DFT results

When a (0001) slab of Co (P6/mmm, hexagonal) (8.8 Å thick) is calculated with optPBE-vdW, the γ$_{surf}$ is 2.77 J m⁻². Measurements on Co (Fm-3m) find a mean surface energy of 1.95 J/m² (solid-vapour, near melting point).
When Ir$_{2}$CuAl$_{4}$ (R$\bar{3}$m, rhombohedral) is calculated with MACE-MPA-0 (machine-learned potential), the G$_{Hill}$ is 55.63 GPa, the polycrystalline Young's modulus (Hill) is 149.9 GPa, the elastic constant C$_{11}$ is 273.2 GPa, the elastic constant C$_{12}$ is 129.4 GPa, the elastic constant C$_{13}$ is 105.1 GPa and the elastic constant C$_{33}$ is 250.9 GPa.
We ran PBEsol on a (100)-oriented slab of MnCo$_{4}$Ni$_{4}$ (approximately 11 Å thick, indexed in the ordered unit cell, with Pt on the outermost Ni sites) and found that its vacuum work function is 5.09 eV.
When a (110) slab of Fe$_{2}$Al (I4/mmm, tetragonal) (10.1 Å thick) is calculated with MEAM (force field), the γ$_{surf}$ is 1.85 J m⁻².
When sulfur incorporated on the nitrogen sublattice (S$_{\mathrm{N}}$) in CrMo$_{2}$CN$_{2}$ (P$\bar{6}$m2, hexagonal) (substitution level 1/8) is calculated with HSE06 (remark: doubtful: it includes the strain energy of another functional's geometry), the energy of substitution is -2.87 eV.
We ran HSE06 on a (110) slab of ScHfCu (I4mm, tetragonal) (6.7 Å thick) and found that its electronic density of states near the Fermi level (within about 0.2 eV) is 0.732 states/eV per atom.
When MnCo4 (P-1) is calculated with MACE-MPA-0 (machine-learned potential) (remark: doubtful), the average volume per atom is 11.5 Å³/atom.
We ran PBEsol on the (11-20) surface of La2NiCuO6 (R-3) (8.2 Å film) and found that its computed E$_{gap}$ is 0.00 eV.